DFT results

CsHgAs₃O₆ (R3, no. 146)
functional: TPSS
conduction-band effective mass: 1.02 m0

Cd₇ZnS₈ (P3m1, no. 156), +0.8% biaxial strain in the (11-20) plane
functional: DFT-PBEsol
conduction-band effective mass: 0.12 m0

Mg₄SSeTe₂ (Cm, no. 8)
functional: DFT-PBEsol
conduction-band effective mass: 0.21 m0

wurtzite cadmium(II) telluride (P6₃mc, no. 186), -2% biaxial strain in the (0001) plane
functional: DFT-PBE
conduction-band effective mass: 0.06 m0
observed: unstrained CdTe (zincblende, F-43m): electron mass = 0.11 m_e (300 K)

In₂PCl (Pmn2₁, no. 31)
functional: DFT-PBE
conduction-band effective mass: 0.25 m0

Pb6S5Te (P3m1)
functional: DFT-PBEsol
conduction-band effective mass: 0.27 m0

AlBN2 (P-4m2), -1% biaxial strain in the (100) plane
functional: DFT-PBEsol
conduction-band effective mass: 0.42 m0

CdMnSeTe (R3m, no. 160)
functional: DFT-PBEsol
remark: not the ground state; doubtful
conduction-band effective mass: 0.73 m0

SnSi₅C₆ (P3m1, no. 156)
functional: PBE+rVV10L
conduction-band effective mass: 0.41 m0

SrGeO₂, two-dimensional structure
functional: DFT-r2SCAN
conduction-band effective mass: 1.37 m0

GeAl2HfO6 (P4/mmm)
functional: LAK
remark: doubtful
conduction-band effective mass: 0.48 m0

half-Heusler HfPtGe (F-43m)
functional: DFT (LDA)
conduction-band effective mass: 1.02 m0